r2SCAN+rVV10 gives w-AlN:Y with Y at 8.33% of cation sites ((0001) film, in-plane biaxial strain -3%, a single quasi-random Al44Y4N48 configuration) (remark: not checked against measurements) a static dielectric constant perpendicular to c at fixed strain of 8.13 and a static dielectric tensor component ε_33 at fixed strain of 9.61.
HSE06 predicts that Al0.75Sc0.25N in the wurtzite structure with 2.08% of its cations and 2.08% of its nitrogen atoms removed to form compensating vacancies (zero stress, one Al35Sc12N47 special quasirandom structure (SQS)) has a static dielectric constant perpendicular to c at fixed strain of 8.95 and a static dielectric tensor component ε_33 at fixed strain of 12.89.
HSE06 gives w-Al0.67Sc0.33N:Ga with Ga at 16.7% of cation sites (zero stress, one Al24Sc16Ga8N48 special quasirandom structure (SQS)) a static dielectric constant perpendicular to c at fixed strain of 9.50 and a static dielectric tensor component ε_33 at fixed strain of 12.80.
r2SCAN predicts that w-Al0.75Sc0.25N:Y with Y at 16.7% of cation sites (zero stress, one Al28Sc12Y8N48 special quasirandom structure (SQS)) has a static dielectric constant perpendicular to c at fixed strain of 10.36 and a static dielectric tensor component ε_33 at fixed strain of 14.39.